Computed values

cubic Zn3MgSe4 (P-43m), point defect Pd_Zn, ordered alloy by DD-RSH-CAM → emission FWHM at 300 K for hole capture in charge state -1 0.29 eV
Ga3AlP4 (P-43m), Ir on Al's site, an ordered alloy by DD-RSH-CAM (remark: a lower state may be missing; a charge may not be stable) → PL FWHM (300 K, electron capture, initial charge +1) 0.27 eV
stibnite antimony trisulfide, point defect Mo_Sb, Wyckoff 4c, CN = 5 (S), d_avg = 2.70 Å by HSE06 (remark: a charge may not be stable) → PL FWHM (300 K, electron capture, initial charge +1) 0.32 eV
zinc-blende ZnTe, substitutional K impurity at the Zn site by HSE06 (remark: a charge may not be stable; not checked against measurements) → PL FWHM (300 K, electron capture, initial charge 0) 0.41 eV